First-principles data

| Formula | System | Theory | Remark | Shortest bond from adsorbate Ir to surface Ir [Å] | Shortest bond from adsorbate P to surface Ir [Å] | Longest Ir-P bond length within the adsorbate [Å] | Longest F-P bond length within the adsorbate [Å] |
|---|---|---|---|---|---|---|---|
| Ir(PF3)4 adsorbed on Ir(111) precovered with 3.7 N per nm² | 1.61 nm² cell | rev-vdW-DF2 | an adsorbed state may be short-lived | 2.89 | 2.30 | 2.44 | 1.75 |